Calculated properties

## AgInSe2 (space group Fd-3m)
r²SCAN results
energy relative to the R3̄m ordering: 1.592 meV atom⁻¹

## Ba₄AgAu₂Bi (space group R3m, No. 160), R3m site ordering, fraction of unlike pairs = 25%
HSE results
remark: doubtful: it includes the strain energy of another functional's geometry
energy relative to the R3̄m ordering: 0.472 meV atom⁻¹

## CuInSe2 (space group C2/m)
GGA-PBEsol results
remark: doubtful
energy relative to the R3̄m ordering: 8.090 meV atom⁻¹

## PbMgSSe (space group R3m, No. 160), R3m site ordering, fraction of unlike pairs = 25%
GGA-PBEsol results
energy relative to the R3̄m ordering: 1.662 meV atom⁻¹

## Sr₂BiI (space group R3̄m, No. 166), P2/m site ordering, fraction of unlike pairs = 50%
SevenNet-0 (machine-learned potential) results
energy relative to the R3̄m ordering: 0.000 meV atom⁻¹

## Pb2SnCdTe4 (space group R3m), R3m order with 30% unlike pairs
MS2 results
remark: doubtful: it includes the strain energy of another functional's geometry
energy relative to the R3̄m ordering: 2.238 meV atom⁻¹

## LaLuP₂ (space group Imma, No. 74)
r²SCAN results
energy relative to the R3̄m ordering: 36.33 meV atom⁻¹

## Ba₂PdS (space group P4/mmm, No. 123)
RPA@r²SCAN results
energy relative to the R3̄m ordering: -6.779 meV atom⁻¹

## ZrTi₃S₈ (space group P2/m, No. 10)
HSE03 results
remark: doubtful: it includes the strain energy of another functional's geometry
energy relative to the R3̄m ordering: 2.804 meV atom⁻¹

## InSbTe2 (space group P4/mmm)
RPA@r²SCAN results
energy relative to the R3̄m ordering: 2.489 meV atom⁻¹

## IrCo₂PdGa₄ (space group C2/m, No. 12), C2/m ordered phase
HSE results
remark: doubtful: it includes the strain energy of another functional's geometry
energy relative to the R3̄m ordering: 0.847 meV atom⁻¹